amorphous InGaZnO4, O atom (bonded to 2 Ga and 1 Zn; 2.82 Å from the defect) (the lower in coupling of 2 such) at an O vacancy holding one H (charge -1; as H on metal; the missing O was bonded to 2 Ga and 1 Zn; nearest metals Ga at 1.6 Å, Zn at 1.6 Å, Ga at 1.9 Å, Zn at 3.6 Å and Ga at 3.8 Å)
functional: LAK on r2SCAN geometries
remark: such values missed their lab check; a learned potential made the glass; metals trap two of the electrons, and in HSE06 such forms are almost never as stable as charge +1; includes a lasting rearrangement of the glass; the sign means little, as η is near 1
oxygen-17 quadrupolar coupling C_Q: -3.21 MHz